Computed values

We ran PBEsol on HSE06 geometries on Au on Al's site in wurtzite AlN [P63mc] (charge -1, spin 1/2, about C3v symmetry, nucleus: Al with 4 N at 1.84 to 1.91 Å, 3.09 Å from the atom with the most spin, mean of 3 alike) (remark: the isotropic part lacks core polarization) and found that its isotropic ²⁷Al HFCC is 4.65 MHz and its b(²⁷Al) = (A<sub>∥</sub> − A<sub>iso</sub>)/2 is 0.96 MHz.